DFT results

crystal; space group; case; method; result
copper germanate (CuGeO3); R-3; (10-11) face, Cu-terminated, with 2 O beneath; r²SCAN; surface energy 0.63 J/m²
LiNbO3-type magnesium metastannate; -; N substituting for O (NO); r2SCAN with HSE06 band edges; "zero phonon line (hole capture at charge -1) 2.83 eV; relaxation energy (hole capture at charge -1) 1.05 eV; mean phonon energy (hole capture at charge -1) 55 meV; lower bound on the Huang Rhys factor (hole capture at charge -1) 19.2; classical barrier to nonradiative capture (hole capture at charge -1) 0.75 eV; emission peak if radiative (hole capture at charge -1) 1.78 eV"
SrAu2Al intermetallic; Pnma; (001) face, Au-terminated, with Al beneath; r²SCAN; surface energy 0.82 J/m²
K2Ge(IO3)6; R-3; H interstitial (H_i); DD-RSH-CAM; "transition level above valence band (+1/-1) 3.61 eV; transition level below conduction band (+1/-1) 2.22 eV"